{"formula": "interstitial N near the interface of SiO2 on Si3N4", "case": "5.9 Å into the amorphous Si3N4 from interface 1, bonded to 3 Si at charge +1, bonded to 3 Si at charge -1", "xc": "HISS", "remark": "one site in one model; the defect moves or rebonds away from this site; the same calculation in HSE06 missed its lab check", "ε(+1/0) − E_VBM, a-Si₃N₄ [eV]": 1.21}